pristine W(110), reaction MoO2Cl2 → MoO2Cl* + Cl* at a full inhibitor layer of butylphosphonic acid (bound by BuPO3H2 → PC4H10O3* + ½ H2; 5.4 per nm²), lateral cell area: 1.48 nm² by optB88-vdW//r2SCAN+rVV10 (remark: not checked against measurements; an inhibitor lifts off the surface, over an unknown barrier; from a constrained structure, not a true saddle; includes a rearrangement of the surface; the inhibitors move aside, over an unknown barrier; the top may be a constrained point on the way into the layer) → TS energy relative to separated reactants 0.36 eV
wurtzite CoO(0001) with 5.7 bridging OH per nm² (a model of cobalt's native oxide), reaction HfCl4 → HfCl3* + Cl* at a full inhibitor layer of butanethiol (bound by BuSH + OH* → C4H9S* + H2O; 5.7 per nm²), less one molecule per cell,, 1.40 nm² cell by r2SCAN+rVV10 (remark: not checked against measurements; from a constrained structure, not a true saddle; the top may be a constrained point on the way into the layer) → TS energy relative to separated reactants 0.44 eV, TS energy on the inhibited surface relative to that on the uninhibited surface, each at its best site 3.20 eV
amorphous SiC:H with a hydrogen content of 42 at.% (simulation cell Si40C44H60), reaction Si-H + H2O → Si-OH + H2 of one molecule with one Si-H bond, 3 typical bonds, averaged by PBE0-D3(BJ) on r2SCAN+rVV10 geometries (remark: barely checked against measurements; the glass is a bond-switching model; probably about 0.2 eV too low, to judge by coupled cluster on molecules) → saddle-point energy (isolated molecule + pristine glass taken as zero) 2.09 eV, activation energy relative to the molecule's lowest-energy state next to the bond 2.34 eV
amorphous Si3N4 film surface with NH2 and NH site densities of 4.3 and 4.3 nm⁻², respectively, reaction [C2H3O2]* + WF6 → F* + [C2H3O2]WF5 at a full inhibitor layer of acetic acid (bound by AcOH + NH2* → C2H3O2* + NH3; 4.3 per nm²), lateral cell area: 1.16 nm² by rev-vdW-DF2//r2SCAN+rVV10 (remark: not checked against measurements; a higher saddle may lie on the way; from a constrained structure, not a true saddle; its edge-sharing tetrahedra may be unusually reactive; one patch of a glass that a learned potential made; the slab has a lower form) → TS energy relative to separated reactants 0.99 eV, transition-state energy relative to the adsorbed state 1.36 eV
amorphous HfO2 with 6.7 OH per nm², reaction O-[C4H12NSi]* + Hf(NMe2)4 → O-Hf(NMe2)3* + [C4H12NSi]NMe2 (Hf(NMe2)4 = tetrakis(dimethylamido)hafnium) at a full inhibitor layer of bis(dimethylamino)dimethylsilane (bound by SiMe2(NMe2)2 + H* → SiC4H12N* + C2H7N; 1.7 per nm²), 1.19 nm² cell by ωB97M-V//r2SCAN+rVV10 (remark: not checked against measurements; a higher saddle may lie on the way; an unconfirmed saddle; one patch of a glass that a learned potential made; other bonds change too) → TS energy relative to separated reactants 0.62 eV, transition-state energy relative to the adsorbed state 1.66 eV
amorphous Al2O3 film surface with an areal OH density of 7.2/nm², reaction PH3 → PH2* + H*, lateral cell area: 1.11 nm² by ωB97M-V//r2SCAN+rVV10 (remark: r2SCAN+rVV10 missed its lab check on barriers; one patch of a glass that a learned potential made; the slab has a lower form) → TS energy relative to separated reactants 2.00 eV
2×1-reconstructed clean Si(001), reaction PH3(g) → PH2* + H* (dissociative adsorption; PH2 goes to the Si atom and H to the Ga atom) at the two atoms of one dimer (bare Si and bare Ga), 2.36 nm² slab cell by HSE06-D3(BJ)//r2SCAN+rVV10 (remark: r2SCAN+rVV10 missed its lab check on barriers) → transition state energy with respect to the isolated reactants -0.04 eV, barrier for the reverse reaction 1.44 eV
pristine Ru(0001), reaction Ta(NMe2)5 → Ta(NMe2)4* + NMe2* (Ta(NMe2)5 = pentakis(dimethylamido)tantalum) at a full inhibitor layer of bis(dimethylamino)dimethylsilane (bound by SiMe2(NMe2)2 → SiC6H17N2* + ½ H2; 1.9 per nm²), less one molecule per cell,, lateral cell area: 1.57 nm² by rev-vdW-DF2//r2SCAN+rVV10 (remark: not checked against measurements; an unconfirmed saddle; the inhibitors move aside, over an unknown barrier) → TS energy relative to separated reactants 0.22 eV, transition-state energy relative to the adsorbed state 1.26 eV, TS energy on the inhibited surface relative to that on the uninhibited surface, each at its best site 1.81 eV
amorphous SiO2 film surface with an areal OH density of 4.1/nm², reaction O-H* + ZrCl4 → O-ZrCl3* + HCl at a full inhibitor layer of (dimethylamino)trimethylsilane (bound by SiMe3(NMe2) + H* → SiC3H9* + C2H7N; 2.8 per nm²), lateral cell area: 1.45 nm² by r2SCAN+rVV10 (remark: not checked against measurements; one patch of a glass that a learned potential made; the slab has a lower form) → TS energy relative to separated reactants 0.63 eV, transition-state energy relative to the adsorbed state 1.19 eV, TS energy on the inhibited surface relative to that on the uninhibited surface, each at its best site 1.33 eV, adsorbed-product state energy with respect to the isolated reactants 0.43 eV, ΔE_rxn (separated reactants → separated products) 0.21 eV
amorphous TiO2 film surface with an areal OH density of 4.1/nm², reaction [C4H10O3P]* + Ru(tmm)(CO)3 → [C4H10O3P]Ru(tmm)(CO)2* + CO (Ru(tmm)(CO)3 = tricarbonyl(trimethylenemethane)ruthenium) at a full inhibitor layer of butylphosphonic acid (bound by BuPO3H2 + OH* → PC4H10O3* + H2O; 3.4 per nm²), less one molecule per cell,, lateral cell area: 1.46 nm² by r2SCAN+rVV10 (remark: not checked against measurements; a lower path may exist; a spectator ligand has slipped on or left its metal; from a constrained structure, not a true saddle; one patch of a glass that a learned potential made; the constraint may raise the top; the reference layer relaxed to a lower form; the true top may be higher) → TS energy relative to separated reactants 1.42 eV, transition-state energy relative to the adsorbed state 1.96 eV
pristine TiN(100), reaction MoF6 → MoF5* + F* at a full inhibitor layer of butylphosphonic acid (bound by BuPO3H2 → PC4H10O3* + ½ H2; 5.6 per nm²), lateral cell area: 1.78 nm² by optB88-vdW//r2SCAN+rVV10 (remark: not checked against measurements; from a constrained structure, not a true saddle; its electronic state is in doubt) → TS energy relative to separated reactants 5.47 eV, TS energy on the inhibited surface relative to that on the uninhibited surface, each at its best site 9.43 eV
model native oxide of Cu: Cu2O(100), bridging OH coverage 5.6 per nm², reaction HfI4 → HfI3* + I* (with one of the surface's OH pulled off it and onto the Hf in the product's settled form), lateral cell area: 1.43 nm² by optB88-vdW//r2SCAN+rVV10 (remark: r2SCAN+rVV10 missed its lab check on barriers; a lower path may exist; the saddle covers only part of the step) → TS energy relative to separated reactants -1.30 eV
pristine Mo(110), reaction [S]* + Mo(CO)6 → [S]Mo(CO)5* + CO at a full inhibitor layer of benzenethiol (bound by PhSH → C6H5* + S* + ½ H2; 2.0 per nm²), lateral cell area: 1.54 nm² by rev-vdW-DF2//r2SCAN+rVV10 (remark: not checked against measurements; an unconfirmed saddle) → TS energy relative to separated reactants 0.20 eV, transition-state energy relative to the adsorbed state 0.61 eV
Si32C16O48H32 model of organosilicate glass (SiCOH) in which one bridge in four is CH2, reaction Si-C + H2 → Si-H + H-C of one molecule with one Si-C bond, one bond chosen for a low TS, 1.88 Å long, coordination 1 O + 3 C at the attacked Si and 2 H + 2 Si at the leaving C, angles to the bond at that C 107°, 108°, 117° by r2SCAN on r2SCAN+rVV10 geometries (remark: barely checked against measurements; the glass is a bond-switching model; other bonds change too; probably about 0.2 eV too low, to judge by coupled cluster on molecules) → saddle-point energy (isolated molecule + pristine glass taken as zero) 2.67 eV, activation energy relative to the molecule's lowest-energy state next to the bond 2.58 eV
hydrogenated amorphous silicon carbonitride (SiCN:H) with 39% H (modelled as Si36N22C28H54), reaction Si-H + H2 → Si-H + H2 of one molecule with one Si-H bond, at one 1.48 Å bond picked as typical, with the attacked Si bonded to 1 H, 1 N and 2 C, and the leaving H to 1 Si by r2SCAN+rVV10 (remark: barely checked against measurements; the glass is a bond-switching model; other bonds change too; probably about 0.2 eV too low, to judge by coupled cluster on molecules) → saddle-point energy (isolated molecule + pristine glass taken as zero) 2.51 eV, activation energy relative to the molecule's lowest-energy state next to the bond 2.65 eV
C96H54 model of a-C:H at 36 at% H, reaction C=C + H2O → C(OH)-CH of one molecule with one C=C bond, minimum from a search over such bonds by r2SCAN+rVV10 (remark: barely checked against measurements; the glass is a bond-switching model; probably about 0.2 eV too low, to judge by coupled cluster on molecules) → saddle-point energy (isolated molecule + pristine glass taken as zero) 1.39 eV